Simulation summary

DFT-PBEsol gives the (001) surface of MgSiO3 (space group C2/m) (22.1 Å film) an electron affinity of 3.28 eV.
PBE+D4 gives a (001)-oriented tetragonal lithium nitride hydride surface (space group I41/a) (t_film = 9.8 Å) an electron affinity of 1.30 eV.
PBE+D3(BJ) gives a two-dimensional structure of 4H-cadmium diiodide (1-layer) an electron affinity of 3.85 eV.
WC+SOC predicts that a (110)-oriented gallium monoarsenide surface (t_film = 16.3 Å) has an electron affinity of 4.22 eV. Measurements on it find an electron affinity of 4.07 eV (single crystal, (110) face, photoelectric threshold minus gap).
DFT (LDA) gives a Te_S center in a sheet of Hf3Se5S (1-in-4 replacement) an electron affinity of 5.27 eV.
DFT-PBEsol predicts that a (001)-oriented monoclinic PdPtSe4 surface (space group P21/c) (t_film = 11.8 Å) has an electron affinity of 4.48 eV.
hybrid DFT (HSE06) predicts that a sheet of MoSSe (space group P-3m1) (1 layer) (remark: doubtful) has an electron affinity of 3.43 eV.
DFT-PBEsol gives a (11-20)-oriented hexagonal Mg4SSe3 surface (space group P-6m2) (t_film = 6.7 Å) an electron affinity of 3.23 eV.
DFT (r2SCAN) gives a (11-20)-oriented rhombohedral Zn2HgCd2S5 surface (space group R3m) (t_film = 6.0 Å) an electron affinity of 4.00 eV.
PBE0@PBE gives the (110) surface of CsCl-type CsI (space group Pm-3m) (12.7 Å film) an electron affinity of 0.87 eV. Experimentally, CsI (Pm-3m) has an electron affinity of 0.1 eV.
DFT-PBE gives a slab cut parallel to the (110) plane of KSF (ca. 12 Å thick) an electron affinity of 1.57 eV.
HSE03 gives a Br_S center (next to 1 Pt and 2 Sn) in a sheet of Pt2SnS6 (1-in-18 replacement) an electron affinity of 4.52 eV.
HSE06@PBE gives a (001)-oriented orthorhombic ZnMg4O5 surface (space group Immm) (t_film = 22.1 Å) an electron affinity of 2.27 eV.
LAK gives the (0001) surface of Rh2S3 (space group R-3c) (7.9 Å film) an electron affinity of 4.92 eV.
DFT-PBE predicts that the (100) surface of Ag3PS4 (space group Pmn21) (15.1 Å film) has an electron affinity of 3.99 eV.
DFT-PBEsol gives a (0001)-oriented trigonal tellurium surface (space group P3121) (t_film = 6.0 Å) an electron affinity of 4.90 eV. Experiment gives Te (P3121) an electron affinity of 4.6 eV.
DFT-PBE gives a (001)-oriented cubic HAlO2 surface (space group Pa-3) (t_film = 11.9 Å) an electron affinity of 2.65 eV.
DFT-PBEsol gives a (100)-oriented tetragonal BaTeS2 surface (space group P-421m) (t_film = 3.6 Å) an electron affinity of 3.71 eV.
DFT-PBEsol gives a (100) film of SnSiO4 (about 9 Å thick (on the ordered crystal's own axes), with Se for the outermost O) an electron affinity of 4.75 eV.
DFT-PBEsol gives a (11-20)-oriented rhombohedral SnSiC2 surface (space group R3m) (t_film = 10.0 Å) an electron affinity of 4.66 eV.
DFT (r2SCAN) predicts that a (100)-oriented monoclinic Si3C2Ge surface (space group C2) (t_film = 15.2 Å) has an electron affinity of 4.83 eV.
DFT-PBE predicts that a two-dimensional structure of monoclinic PtSn2S2Se4 (space group Cm) (1-layer) has an electron affinity of 4.62 eV.
DFT (r2SCAN) gives a (001)-oriented trirutile cobalt(II) tantalate surface (t_film = 4.5 Å) an electron affinity of 6.93 eV.
DFT (LDA) gives a (100)-oriented monoclinic AlGaO3 surface (t_film = 11.7 Å) an electron affinity of 4.06 eV.